Calculations on a surface Cu atom (bonded to 9 Cu, and to N of the adsorbate; 0.2 Å above the adsorbate-free surface's top heavy atom) beside intact adsorbed SiMe3(NH2) on clean (111) surface of copper (surface concentration Γ = 1.14 nm⁻²) with PBEsol ΔSCF on r2SCAN+rVV10 geometries (remark: its lab check passed, but had no case like this) yield a Cu 2p3/2 core-level binding energy (CLBE, Fermi-level reference, aligned to one measured peak) of 932.51 eV and a XPS chemical shift of Cu 2p3/2 from the substrate component of -0.31 eV.